Computed values

| compound | symmetry | case | theory | remark | result |
|---|---|---|---|---|---|
| monoclinic ordered CdGeAs0.5P1.5 | C2 | hole-type charge carriers | r²SCAN + SOC | The undoped crystal's own electrons and holes change the coefficient by 10 μV/K or more up to 10¹⁸ per cm³ at 900 K, and the second set's often at heavier doping and lower temperature too. Those values hang on the gap, and on giving electrons and holes the same relaxation time. r2SCAN usually makes a gap too narrow. HSE06 gives these bands a gap of 1.34 eV | highest power factor over relaxation time (with a coefficient of at least 100 microvolt per K, 300 K) 7.4 ×10¹⁰ W/(m K² s); highest power factor over relaxation time (with a coefficient of at least 100 microvolt per K, 600 K) 34 ×10¹⁰ W/(m K² s) |
| Ca2(Se2O5)(SeO3) | P-1 | holes | r²SCAN + SOC | The holes are so heavy that they may hop rather than move in bands, which the calculation assumes | highest power factor over relaxation time (300 K) 6.7 ×10¹⁰ W/(m K² s); highest power factor over relaxation time (600 K) 8.3 ×10¹⁰ W/(m K² s); highest power factor over relaxation time (900 K) 9.0 ×10¹⁰ W/(m K² s) |
| tetragonal BiNd2N | P4/nmm | hole-type charge carriers | r²SCAN + SOC | The undoped crystal's own electrons and holes change the coefficient by 10 μV/K or more up to 10²⁰ per cm³ at 300 K, up to 10²¹ at 600 K and up to 10²¹ at 900 K, and the second set's often at heavier doping and lower temperature too. Those values, of which some even have their sign reversed, hang on the overlap, and on giving electrons and holes the same relaxation time. r2SCAN can close a real gap. In the DFT code and without spin-orbit coupling, HSE06 gives these bands no gap | highest power factor over relaxation time (300 K) 2.9 ×10¹⁰ W/(m K² s); highest power factor over relaxation time (600 K) 11 ×10¹⁰ W/(m K² s); highest power factor over relaxation time (900 K) 21 ×10¹⁰ W/(m K² s) |
| Tl2CO3 | C2/m | holes | r²SCAN + SOC | - | highest power factor over relaxation time (300 K) 18 ×10¹⁰ W/(m K² s); highest power factor over relaxation time (600 K) 33 ×10¹⁰ W/(m K² s); highest power factor over relaxation time (900 K) 42 ×10¹⁰ W/(m K² s) |
| Zn2Sn2Sb3P | C2 | holes | r²SCAN + SOC | The undoped crystal's own electrons and holes change the coefficient by 10 μV/K or more up to 10¹⁹ per cm³ at 600 K and up to 10¹⁹ at 900 K, and the second set's often at heavier doping and lower temperature too. Those values, of which some even have their sign reversed, hang on the gap, and on giving electrons and holes the same relaxation time. r2SCAN usually makes a gap too narrow. HSE06 gives these bands a gap of 0.55 eV | highest power factor over relaxation time (with a coefficient of at least 100 microvolt per K, 300 K) 3.8 ×10¹⁰ W/(m K² s); highest power factor over relaxation time (with a coefficient of at least 100 microvolt per K, 600 K) 17 ×10¹⁰ W/(m K² s); highest power factor over relaxation time (with a coefficient of at least 100 microvolt per K, 900 K) 38 ×10¹⁰ W/(m K² s) |
| monoclinic ordered CuIn0.5Ga0.5TeSe | C2 | hole-type charge carriers | r²SCAN + SOC | The undoped crystal's own electrons and holes change the coefficient by 10 μV/K or more up to 10¹⁹ per cm³ at 600 K and up to 10¹⁹ at 900 K, and the second set's often at heavier doping and lower temperature too. Those values, of which some even have their sign reversed, hang on the gap, and on giving electrons and holes the same relaxation time. r2SCAN usually makes a gap too narrow. HSE06 gives these bands a gap of 0.84 eV | highest power factor over relaxation time (300 K) 7.9 ×10¹⁰ W/(m K² s); highest power factor over relaxation time (600 K) 28 ×10¹⁰ W/(m K² s); highest power factor over relaxation time (900 K) 49 ×10¹⁰ W/(m K² s) |
| Mg3CrN4 | Pmn21 | electrons | r²SCAN + SOC | - | highest power factor over relaxation time (300 K) 18 ×10¹⁰ W/(m K² s); highest power factor over relaxation time (600 K) 27 ×10¹⁰ W/(m K² s); highest power factor over relaxation time (900 K) 28 ×10¹⁰ W/(m K² s) |
| orthorhombic V2Te2O9 | Fdd2 | electron transport | HSE06 + SOC | The electrons are so heavy that they may hop rather than move in bands, which the calculation assumes | highest power factor over relaxation time (300 K) 6.2 ×10¹⁰ W/(m K² s); highest power factor over relaxation time (600 K) 8.1 ×10¹⁰ W/(m K² s); highest power factor over relaxation time (900 K) 8.3 ×10¹⁰ W/(m K² s) |
| orthorhombic Be2PN3 | Cmc21 | electron transport | HSE06 + SOC | - | highest power factor over relaxation time (with a coefficient of at least 100 microvolt per K, 300 K) 3.2 ×10¹⁰ W/(m K² s) |
| TlTmS2 | R-3m | electrons | r²SCAN + SOC | - | highest power factor over relaxation time (300 K) 14 ×10¹⁰ W/(m K² s); highest power factor over relaxation time (600 K) 37 ×10¹⁰ W/(m K² s); highest power factor over relaxation time (900 K) 62 ×10¹⁰ W/(m K² s) |
| monoclinic KBN2H6 | P21 | hole-type charge carriers | HSE06 + SOC | The holes are so heavy that they may hop rather than move in bands, which the calculation assumes | highest power factor over relaxation time (300 K) 14 ×10¹⁰ W/(m K² s); highest power factor over relaxation time (600 K) 22 ×10¹⁰ W/(m K² s); highest power factor over relaxation time (900 K) 25 ×10¹⁰ W/(m K² s) |
| IrSi3P3 | P21 | electrons | r²SCAN + SOC | - | highest power factor over relaxation time (300 K) 13 ×10¹⁰ W/(m K² s); highest power factor over relaxation time (600 K) 30 ×10¹⁰ W/(m K² s); highest power factor over relaxation time (900 K) 38 ×10¹⁰ W/(m K² s) |
| orthorhombic BaSi2 | Pnma | holes | HSE06 + SOC | - | highest power factor over relaxation time (300 K) 5.6 ×10¹⁰ W/(m K² s); highest power factor over relaxation time (600 K) 14 ×10¹⁰ W/(m K² s); highest power factor over relaxation time (900 K) 19 ×10¹⁰ W/(m K² s) |
| tetragonal AgLa5S8 | I-4 | electron transport | HSE06 + SOC | - | highest power factor over relaxation time (with a coefficient of at least 100 microvolt per K, 600 K) 9.2 ×10¹⁰ W/(m K² s) |
| rhombohedral MgBa2B6O12 | R-3 | electron transport | r²SCAN + SOC | - | highest power factor over relaxation time (with a coefficient of at least 100 microvolt per K, 300 K) 3.1 ×10¹⁰ W/(m K² s); highest power factor over relaxation time (with a coefficient of at least 100 microvolt per K, 600 K) 9.1 ×10¹⁰ W/(m K² s) |
| orthorhombic BaCl2·H2O | Pnma | hole-type charge carriers | r²SCAN + SOC | - | highest power factor over relaxation time (300 K) 5.7 ×10¹⁰ W/(m K² s); highest power factor over relaxation time (600 K) 11 ×10¹⁰ W/(m K² s); highest power factor over relaxation time (900 K) 13 ×10¹⁰ W/(m K² s) |